Within HSE06 on r2SCAN geometries, an O atom (bonded to 2 In, 1 Ga and 1 Zn; 3.07 Å from the defect) at an O vacancy holding two H (charge +2; as one H on metal and a hydroxyl; the missing O was bonded to 2 In and 2 Zn; nearest metals In at 2.0 Å, In at 2.2 Å, Zn at 2.2 Å, Zn at 2.3 Å and Ga at 3.4 Å) in amorphous InGaZnO4 with a low mass density of 5.24 g cm⁻³ (remark: such values missed their lab check; a learned potential made the glass; the sign means little, as η is near 1) is found to have a C_Q (e²qQ/h) of ¹⁷O of 2.44 MHz. Within r2SCAN+rVV10, Ti_4 on the (101) surface of α-cristobalite SiO2 bearing 4.9 F atoms per nm² (lowest-lying isomer found, unreacted with the support) (remark: this method missed its lab check; may include a change of the surface itself; rests on an intact structure that is metastable against reacting with the surface; its magnetic state differs between methods; the flat form isn't level) is found to have an average adatom–adatom binding energy per atom of the cluster, isolated-adatom reference (positive = attractive) of 2.29 eV, an E_detach (one atom to an isolated adatom) of 3.41 eV, an energy per atom relative to the bulk metal of 2.33 eV, a cohesive energy per atom of the adsorbed cluster, including its bonding to the surface, vs. free atoms (positive = bound) of 2.55 eV and an energy to split into supported clusters of 2 and 2 atoms of 2.70 eV.